{"formula": "CuPZr4", "sg": "P4/mcc", "xc": "r2SCAN meta-GGA", "plasma frequency along the a axis [eV]": 2.6, "Drude plasma energy ħω_p in the c direction [eV]": 3.8}